r2SCAN+rVV10 run on hexagonal Rb9Sc8O16 (P-6m2) finished: theoretical density = 4.55 g/cm^3, signed distance to the hull of all other phases (positive above) = 38 meV/atom, E_coh per atom = 5.51 eV atom⁻¹, density of states at the Fermi energy = 0.07 per eV per atom
r2SCAN, against HSE06's band edges run on monoclinic Ba2P7Br (P21/m), point defect H(i) finished: depth of the donor charge transition level from the CBM = 1.03 eV, defect acceptor level above the valence band edge = 1.29 eV, deepest defect transition level, from the nearer of the VBM and CBM = 1.03 eV
HSEsol run on rhombohedral PbTi(BO3)2 (R-3) finished: magnetization M = 0.0 μB per atom
r2SCAN+rVV10 run on cubic Sr4PdSe3 (Pm-3m) finished: B_0 = 45 GPa
r2SCAN run on orthorhombic RhB (rhodium monoboride) (Pnma) finished: heat of formation = -0.4 eV atom⁻¹
PBEsol run on orthorhombic Ru3As2P (Pnma) finished: theoretical density = 9.32 g/cm^3, signed distance to the hull of all other phases (positive above) = 18 meV/atom, density of states at the Fermi energy = 0.67 per eV per atom
band alignment in G0W0 (on r2SCAN's bands) run on monoclinic MgCdGe2N4 (010) surface (Pc), against: water finished: G0W0 ionization potential = 6.79 eV, depth of the G0W0 quasiparticle conduction band edge below the vacuum level = 3.55 eV, G₀W₀ band-edge margin for HER at pH 7 = 0.47 eV, E(O2/H2O) − E_VBM (G0W0, pH 7) = 1.54 eV, lower of the G0W0 driving forces for HER and OER on the most stable facet at pH 7 = 0.47 eV
HSE06 run on orthorhombic Al2(B3O7)(OH) (Pnma) finished: theoretical minimum direct band gap = 7.26 eV
rev-vdW-DF2 run on orthorhombic CaIrSn2 (Cmcm) finished: mean atomic volume = 25 Å³/atom
r2SCAN run on wurtzite beryllium telluride finished: mean atomic volume = 23 Å³/atom
r2SCAN+rVV10 run on Ga7AlO12 (R-3), (0001) surface finished: E_surf = 1.5 J/m^2
r2SCAN run on orthorhombic Sc3Ta2Pb2B8 (Pmmm) finished: heat of formation = -0.8 eV atom⁻¹
r2SCAN+rVV10 run on trigonal Hf4In2C3 (P-3m1) finished: theoretical density = 11.30 g/cm^3, signed distance to the hull of all other phases (positive above) = 43 meV/atom, E_coh per atom = 6.98 eV atom⁻¹, density of states at the Fermi energy = 0.34 per eV per atom
r2SCAN run on Pd5CuAu3In (C2/m) finished: modulus of rigidity (G) = 37 GPa, E-modulus = 104 GPa
r2SCAN+rVV10 run on tetragonal SnTeO4F2 (P-421m) finished: magnetization M = 0.0 μB per atom
HSE06 run on hexagonal VS (vanadium monosulfide) (P63/mmc) finished: theoretical E_gap = 2.6 eV